Calculated properties

With r²SCAN, we obtain for thallium(I) orthophosphate [P63, No. 173] a length of lattice vector a of 8.527 angstrom and a unit-cell edge length c of 5.088 angstrom. As measured, it has a = 8.355, c = 5.112 Å (hexagonal).